DFT results

ordered W0.5Mo0.5N (space group P-3m1)
functional: PW91
remark: doubtful: it includes the strain energy of another functional's geometry
formation energy: -0.34 eV/atom

Ge2Sb2Se2Te3 (space group Cm)
functional: MACE-MPA-0 (machine-learned potential)
formation energy: -0.13 eV/atom

InAlN2 (space group R3m)
functional: LDA
formation energy: -0.87 eV/atom

MgO5Sn2 (space group Cmcm)
functional: PW91
formation energy: -1.81 eV/atom

GeLi2O6Te (space group R3)
functional: SevenNet-l3i5 (machine-learned potential)
formation energy: -1.51 eV/atom

P2S5 (space group Fdd2)
functional: BLYP
remark: doubtful: it includes the strain energy of another functional's geometry
formation energy: 0.03 eV/atom
observed: P4S10 (P-1): formation enthalpy -364 kJ/mol (298 K)

Cu3NaRu2S6 (space group C2/m)
functional: MS2
remark: doubtful: it includes the strain energy of another functional's geometry
formation energy: -0.24 eV/atom

La3NbO7 (space group Cmmm)
functional: SevenNet-0 (machine-learned potential)
formation energy: -3.30 eV/atom

LuNbO4 (space group P-4m2)
functional: PBEsol
formation energy: -3.03 eV/atom

CuF6NiRb2 (space group Fm-3m)
functional: PBE+U
formation energy: -2.47 eV/atom

CrFeI4 (space group Cm)
functional: rev-vdW-DF2
formation energy: -0.44 eV/atom

Se4SnTa (space group P2/m)
functional: r2SCAN+D3(BJ)
remark: doubtful: it includes the strain energy of another functional's geometry
formation energy: -0.64 eV/atom